DFT results

Formula & Space group & Method & Result \\
\hline
Al$_3$AsSe$_3$ & Cm, no. 8 & r2SCAN+rVV10 shifted to the HSE06 gap & RI (long-wavelength limit) 2.48; ε$_∞$ 6.14; optical constant n at 589 nm 2.62; birefringence in the long-wavelength limit 0.037; birefringence at 589 nm 0.032; optical absorption edge at 1 μm⁻¹ (direct transitions only) 3.08 eV \\
Sn$_2$Na$_6$S$_7$ & C2/c, no. 15 & DFT-HSE06 & calculated min. direct gap 3.21 eV; calculated band gap including spin-orbit coupling 3.20 eV; calculated minimum direct band gap with spin-orbit coupling 3.20 eV \\
Pd4Pt3 & C2/m & DFT-r2SCAN & N(E$_F$) 1.32 per eV per atom \\
MgRa$_2$B$_6$O$_{12}$ & R-3, no. 148 & DFT-r2SCAN & electric field gradient V$_{zz}$ at B 2.56 ×10²¹ V/m²; asymmetry parameter of the electric field gradient at B 0.69; B quadrupolar coupling constant C$_Q$ (absolute value) 2.51 MHz; frequency of the uppermost B NQR line 1.35 MHz \\